With DFT-r2SCAN, we obtain for Zn4GaAlAs2Se4 [Pm] a modulus of rigidity (G) of 35 GPa and a tensile modulus of 89 GPa.

Calculations on trigonal YZr$_2$N$_3$ [P$\bar{3}$m1] with DFT-r2SCAN yield a modulus of rigidity (G) of 158 GPa and a tensile modulus of 385 GPa.

With DFT-r2SCAN, we obtain for PtCu2Au5 [P4/mmm] a modulus of rigidity (G) of 42 GPa and a tensile modulus of 116 GPa.

With r2SCAN+U, we obtain for monoclinic Ti$_{22}$WO$_{48}$ [P2/m] a modulus of rigidity (G) of 113 GPa and a tensile modulus of 289 GPa.

Calculations on trigonal BaNb$_8$O$_{14}$ [P$\bar{3}$m1] with DFT-r2SCAN yield a modulus of rigidity (G) of 107 GPa and a tensile modulus of 275 GPa.

With r2SCAN+rVV10, we obtain for monoclinic MoSb$_{11}$As$_{12}$Te$_{36}$ [Pm] a modulus of rigidity (G) of 17 GPa and a tensile modulus of 42 GPa.

With DFT-r2SCAN, we obtain for ZnSn2O5 [Cmcm] a modulus of rigidity (G) of 58 GPa and a tensile modulus of 155 GPa.

Calculations on GdFeO3-type YVO$_3$ with r2SCAN+U yield a modulus of rigidity (G) of 94 GPa and a tensile modulus of 243 GPa.

Calculations on orthorhombic ordered In$_{0.8}$Al$_{0.2}$N [C222$_1$] with DFT-r2SCAN yield a modulus of rigidity (G) of 66 GPa and a tensile modulus of 172 GPa.

With DFT-r2SCAN, we obtain for monoclinic Li$_2$Ga$_2$W$_3$TeO$_{16}$ [P2] a modulus of rigidity (G) of 68 GPa and a tensile modulus of 176 GPa.

With DFT-r2SCAN, we obtain for monoclinic ZnMoO$_4$ a modulus of rigidity (G) of 38 GPa and a tensile modulus of 104 GPa.

Calculations on trigonal In$_8$SeS$_5$Cl$_6$ [P31m] with r2SCAN+rVV10 yield a modulus of rigidity (G) of 14 GPa and a tensile modulus of 35 GPa.

With r2SCAN+rVV10, we obtain for orthorhombic AgMoO$_2$(AsO$_4$) [Pna2$_1$] a modulus of rigidity (G) of 26 GPa and a tensile modulus of 68 GPa.

With r2SCAN+rVV10, we obtain for monoclinic TlSr$_2$Cl$_5$ [P2$_1$/c] a modulus of rigidity (G) of 14 GPa and a tensile modulus of 37 GPa.

With DFT-r2SCAN, we obtain for orthorhombic Fe₂USiC [#63] a modulus of rigidity (G) of 70 GPa and a tensile modulus of 181 GPa.

With DFT-r2SCAN, we obtain for Ti9Mo6N14 [P63/mcm] a modulus of rigidity (G) of 160 GPa and a tensile modulus of 411 GPa.

Calculations on trigonal Mg$_2$BeZn$_3$P$_4$ [P$\bar{3}$m1] with DFT-r2SCAN yield a modulus of rigidity (G) of 46 GPa and a tensile modulus of 117 GPa.

Calculations on rhombohedral NaLiSiB$_3$ [R$\bar{3}$m] with DFT-r2SCAN yield a modulus of rigidity (G) of 39 GPa and a tensile modulus of 95 GPa.

Calculations on hexagonal InMo$_3$O$_6$ [P$\bar{6}$2m] with DFT-r2SCAN yield a modulus of rigidity (G) of 21 GPa and a tensile modulus of 57 GPa.

With DFT-r2SCAN, we obtain for cubic NdPaO$_4$ [Fd$\bar{3}$m] a modulus of rigidity (G) of 87 GPa and a tensile modulus of 229 GPa.

Calculations on trigonal Hf$_2$CO$_2$ [P$\bar{3}$m1] with r2SCAN+rVV10 yield a modulus of rigidity (G) of 129 GPa and a tensile modulus of 330 GPa.

With r2SCAN+rVV10, we obtain for trigonal CuScTe$_2$ [P3m1] a modulus of rigidity (G) of 26 GPa and a tensile modulus of 69 GPa.

Calculations on orthorhombic Ta$_2$Pd$_3$ [Pmmm] with DFT-r2SCAN yield a modulus of rigidity (G) of 62 GPa and a tensile modulus of 169 GPa.

With r2SCAN+rVV10, we obtain for monoclinic CaSc$_4$In$_2$S$_8$ [C2/m] a modulus of rigidity (G) of 25 GPa and a tensile modulus of 61 GPa.